First-principles data

| crystal | space group | theory | remark | energy of mixing from SnTe and CdTe in the Fm-3m structure [meV/atom] |
|---|---|---|---|---|
| CdSnTe<sub>2</sub> | P4/mmm, tetragonal | rMS-RPBEl | doubtful | -9.615 |